Computed values

Ti8Ir2Ga [C2/m] was studied in r²SCAN, where its formation energy equals -0.52 eV per atom.

Within r²SCAN, Na3Sm3HfS8 [R-3m] is found to have a nearest neighbours (Hf–S) of 2.58 Å, a nearest neighbours (Sm–S) of 2.78 Å and a nearest neighbours (Na–S) of 2.91 Å.